Simulation summary

r²SCAN+rVV10 and r²SCAN gives HgMgTe2 (Pmn2_1) (remark: signs depend on the cell's orientation) a piezo constant e15 of -0.09 C/m2, a piezo constant e24 of 0.14 C/m2, a piezo constant e31 of -0.16 C/m2, a piezo constant e32 of 0.10 C/m2 and a piezo constant e33 of 0.06 C/m2.
DFT-r2SCAN gives CuAlGeSe4 (I-4) (remark: signs depend on the cell's orientation) a piezo constant e14 of 0.05 C/m2, a piezo constant e15 of 0.05 C/m2, a piezo constant e31 of 0.02 C/m2 and a piezo constant e36 of 0.09 C/m2.